According to r2SCAN meta-GGA, Tb2PtAl4Si2 (space group No. 139) has a formation energy of -0.80 eV/atom.